Simulation summary

[rSCAN] iron trigallide [P4_2/mnm, No. 136], +0.75% uniaxial strain along [100]: theoretical smallest direct gap = 0.882 eV
[PET-MAD-S 1.6 (machine-learned potential)] Ag2Al2S3Te [C2, No. 5] (remark: without LO-TO splitting): highest zone-center phonon frequency = 421 cm⁻¹